BiKMn in No. 129 / r2SCAN+rVV10 / density-of-states mass of the electrons: 0.16 mₑ / electron mass in the lightest direction: 0.16 mₑ / electron mass in the heaviest direction: 0.21 mₑ / electrons' distance to the next band at their edge: 0.64 eV / density-of-states mass of the holes: 3.66 mₑ / hole mass in the lightest direction: 0.45 mₑ
IOSc in No. 59 / r²SCAN / density-of-states mass of the electrons: 2.78 mₑ / electron mass in the lightest direction: 0.74 mₑ / electrons' distance to the next band at their edge: 0.72 eV / density-of-states mass of the holes: 3.76 mₑ / hole mass in the lightest direction: 0.37 mₑ / holes' distance to the next band at their edge: 0.07 eV
Br3InPb in No. 63 / r²SCAN / density-of-states mass of the electrons: 0.64 mₑ / electron mass in the lightest direction: 0.253 mₑ / electron mass in the heaviest direction: 1.798 mₑ / electrons' distance to the next band at their edge: 0.43 eV / density-of-states mass of the holes: 2.562 mₑ / hole mass in the lightest direction: 0.743 mₑ
Sb2(AsO4)(PO4) in P-1 / r²SCAN / density-of-states mass of the electrons: 2.69 mₑ / electron mass in the lightest direction: 1.42 mₑ / electron mass in the heaviest direction: 2.71 mₑ / electrons' distance to the next band at their edge: 0.15 eV / density-of-states mass of the holes: 2.09 mₑ / hole mass in the lightest direction: 0.65 mₑ
OS2Sn3 in No. 63 / r2SCAN+rVV10 / density-of-states mass of the electrons: 0.41 mₑ / electron mass in the lightest direction: 0.23 mₑ / electron mass in the heaviest direction: 0.57 mₑ / electrons' distance to the next band at their edge: 0.87 eV / density-of-states mass of the holes: 1.17 mₑ / hole mass in the lightest direction: 0.14 mₑ
Ag2Cl4Mn in No. 65 / r2SCAN+U+rVV10 / density-of-states mass of the electrons: 0.33 mₑ / electrons' least distance to the next band, among the states near their edge: 1.14 eV / electron mass in the lightest direction: 0.33 mₑ / electron mass in the heaviest direction: 0.34 mₑ / electrons' distance to the next band at their edge: 1.24 eV / density-of-states mass of the holes: 2.74 mₑ
NaCuO2 in C2/m / r²SCAN / density-of-states mass of the electrons: 2.032 mₑ / electron mass in the lightest direction: 0.521 mₑ / electron mass in the heaviest direction: 5.829 mₑ / electrons' distance to the next band at their edge: 5.00 eV / density-of-states mass of the holes: 5.511 mₑ / hole mass in the lightest direction: 1.792 mₑ
defect chalcopyrite In2Te4Zn / r2SCAN+rVV10 / density-of-states mass of the electrons: 0.15 mₑ / electron mass in the lightest direction: 0.14 mₑ / electron mass in the heaviest direction: 0.20 mₑ / electrons' distance to the next band at their edge: 0.40 eV / density-of-states mass of the holes: 1.27 mₑ / hole mass in the lightest direction: 0.47 mₑ